yavapaiite-type BaGe(PO4)2 (C2/m) by r2SCAN+rVV10 -> computed VBM–CBM gap 5.37 eV
ZnIn2SnP4 (I-42m) by HSEsol -> computed VBM–CBM gap 1.52 eV
Rb$_{3}$InAs$_{2}$ (Ibam) by G0W0 with spin-orbit coupling -> computed VBM–CBM gap 1.32 eV
perovskite SrHfS$_{3}$ by HSE06 -> computed VBM–CBM gap 2.32 eV
ScAsS (Pnma) by DD-RSH-CAM with spin-orbit coupling -> computed VBM–CBM gap 0.43 eV
Pr2PtO4 (I4/mmm) by HSE06 (remark: 4f levels left out) -> computed VBM–CBM gap 0.88 eV
ScTe$_{2}$ (Pnma) by HSE06 -> computed VBM–CBM gap 0.89 eV
CdZn$_{4}$Se$_{4}$S (Imm2) by G0W0 with spin-orbit coupling -> computed VBM–CBM gap 2.53 eV